Computed values

AgRuLa2 (No. 225) / r2SCAN meta-GGA / La 5d contribution to N(EF) in states per eV per La atom 0.61 / La 4f contribution to N(EF) in states per eV per La atom 0.093 / Ru 4d contribution to N(EF) in states per eV per Ru atom 0.69 / Ag 4d contribution to N(EF) in states per eV per Ag atom 0.050
Mo4N3 (No. 44) / r2SCAN meta-GGA / reflectance at 450 nm 50 % / reflectance at 550 nm 54 % / reflectance at 633 nm 55 % / reflectance at 650 nm 56 %
C10H12Cl2N4O2Zn (No. 2) / r2SCAN+rVV10 / number of electrons in occupied 3d states per Zn atom 10 / occupied Zn 3d band center relative to the valence band maximum -4.80 eV / number of electrons in occupied 2p states per C atom 2.6 / occupied C 2p band center relative to the valence band maximum -4.75 eV / number of electrons in occupied 2p states per O atom 4.4 / occupied O 2p band center relative to the valence band maximum -4.29 eV
InCo2Gd (No. 51) / r2SCAN meta-GGA / formation energy -0.27 eV per atom